crystal, space group, case, theory, result
mercury(II) cyanamide (HgCN2), "P2_1/c, No. 14", under 2 GPa, r2SCAN+rVV10, distance from Hg to its farthest first-shell neighbor 2.118 Å; (V − V_0)/V_0 -4.303 %
Cd5HgS3Te3, Cm, -0.8% biaxial strain in the (001) plane, HSE06 hybrid DFT, distance from Hg to its farthest first-shell neighbor 2.782 Å; out-of-plane strain ε_⊥ for the (001) orientation 0.878 %